When a neutral Zr-on-Zn antisite (Zr_Zn) in hexagonal ZrNi2Zn3 (space group P6/mmm) (36 atoms/cell) is calculated with HSE03, the N(E) within ~0.4 eV of E_F is 0.444 states/eV per atom.

When a neutral native Sn interstitial (Sn_i) in monoclinic SnZrGe2O7 (space group C2) (33-atom supercell, referenced to the pure elements) is calculated with AM05 (remark: doubtful: it includes the strain energy of another functional's geometry), the E_form is 3.11 eV.

We ran HSE06 on the (100) surface of In2AlAs3 (space group C2) (12.6 Å film) and found that its electron affinity (EA) is 3.87 eV.

We ran HSE06 on the (010) monoclinic NbTi5C6 surface (space group C2/m) (film thickness 13.8 Å) and found that its electron work function is 3.80 eV.

When Ti2WGe2 (space group P4/mbm) is calculated with HSE06, the N(E) within ~0.2 eV of E_F is 0.266 states/eV per atom.

When monoclinic Ga2Al6N4Sb3As (space group Cm) is calculated with PET-OMat-S (machine-learned potential), the mean atomic volume is 18.6 Å³ per atom.

When a neutral Ba vacancy in Ba2Pd6AlB (space group C2/m) (30-atom cell, from the pure elements) is calculated with PET-MAD-S 1.6 (machine-learned potential), the E_form is 3.75 eV.

When the (10-10) surface of Be3N2 (space group P63/mmc) (4.9 Å film) is calculated with BLYP (remark: doubtful: it includes the strain energy of another functional's geometry), the surface energy is 1.26 J/m².

When triclinic Fe2Co3Ni3 (space group P-1) is calculated with HSE06, the magnetic moment per atom is 1.77 μB per atom.

When tetragonal PdNiSn2 (space group P4mm) is calculated with vdW-DF2, the mean atomic volume is 21.3 Å³ per atom.

When the (11-20) hexagonal LaPdAs surface (space group P63/mmc) (film thickness 6.5 Å) is calculated with PBEsol, the N(E) within ~0.2 eV of E_F is 0.226 states/eV per atom.

We ran PET-OMAD-S (machine-learned potential) on the (11-20) rhombohedral Zr2TiVN4 surface (space group R3m) (film thickness 6.2 Å) and found that its surface energy is 2.61 J/m².

When a neutral Rb interstitial in Rb2MnI6 (space group Fm-3m) (36-atom cell) is calculated with PBEsol, the M_tot per cell is 13 μ_B and the maximum atom-resolved spin moment is 3.389 μ_B.

When the (100) surface of Cd2Zn3S5 (space group C2) (17.6 Å film) is calculated with HISS, the theoretical min. direct gap is 2.595 eV.

When tetragonal HgMoNi2 (space group P4/mmm) is calculated with PBEsol, the elastic tensor component C33 is 227.4 GPa, the elastic tensor component C44 is 85.04 GPa, the ν (Hill average) is 0.337, the polycrystalline longitudinal sound velocity is 4.745 km/s, the transverse sound velocity v_t of the polycrystalline aggregate is 2.354 km/s and the Debye characteristic temperature from elastic data is 327.8 K.

When As substituting for Te (next to 2 Ti and 1 Zr) in ZrTiSe3Te (space group Pm) (1 in 4) is calculated with rVV10, the N(E) within ~0.4 eV of E_F is 0.371 states/eV per atom.

We ran PBEsol on monoclinic Sc8Ir4ZnIn (space group C2/m) and found that its N(E) within ~0.4 eV of E_F is 0.659 states/eV per atom and its ΔE_mix vs. R-3m Sc4Ir2In and R-3m Sc4Ir2Zn is 5.692 meV per atom.

We ran r2SCAN on In substituting for Cu (In_Cu) (4-fold site) in paramelaconite (Cu4O3) (site fraction 1/16) and found that its substitution energy E_sub is -0.85 eV.

When the (001) tetragonal CrNi4 surface (space group I4/m) (film thickness 5.2 Å) is calculated with PBEsol, the N(E) within ~0.2 eV of E_F is 1.619 states/eV per atom, the spin polarization P close to the Fermi level is 38.39 % and the maximum atom-resolved spin moment is 2.826 μ_B.

We ran DD-RSH-CAM on a neutral F vacancy (site 3 of 5) in Li3VOF5 (space group P1) (30-atom cell) and found that its theoretical gap between the highest occupied and lowest unoccupied levels is 4.519 eV, its M_tot per cell is 4 μ_B and its maximum atom-resolved spin moment is 1.528 μ_B.

When Cl substituting for C (Cl_C) (next to 3 Cr and 3 Ti) in trigonal TiCr3C2Si2 (space group P3m1) (site fraction 1/8) is calculated with r2SCAN (remark: doubtful), the N(E) within ~0.4 eV of E_F is 0.550 states/eV per atom, the spin polarization P close to the Fermi level is -1.05 %, the M_tot per cell is 8.713 μ_B and the maximum atom-resolved spin moment is 2.174 μ_B.

When the neutral Cd vacancy (V_Cd) (site 3 of 4) in trigonal ordered Mg0.25Cd0.5Zn0.25O (space group P3m1) (48 atoms/cell) is calculated with r2SCAN, the average outward relaxation of the first-neighbor shell around the defect is 0.423 Å and the maximum change in position of a host atom is 1.278 Å.

We ran BEEF-vdW on Ag substituting for Pd (Ag_Pd) (site 2 of 5) in tetragonal Pd12AuBi3 (space group P4/mmm) (site fraction 1/24) and found that its N(E) within ~0.4 eV of E_F is 0.588 states/eV per atom.

We ran HSE06 on Li substituting for Hg in Mg3Cd2HgTe6 (space group P3m1) (1 in 4) and found that its theoretical largest E_g near the Fermi energy is 1.639 eV and its theoretical gap between the highest occupied and lowest unoccupied levels is 0.000 eV.